DFT results

| Compound | Symmetry | System | Functional | Result |
|---|---|---|---|---|
| ZnGePAs | I212121 | +2% uniaxial strain along [010], other dimensions held | HSE06@PBE | calculated lowest direct band-gap energy E_dir 1.122 eV |
| trigonal SSeTe2W2 | P3m1 | at 2 GPa | GLLB-SC | calculated electronic band gap 0.97 eV |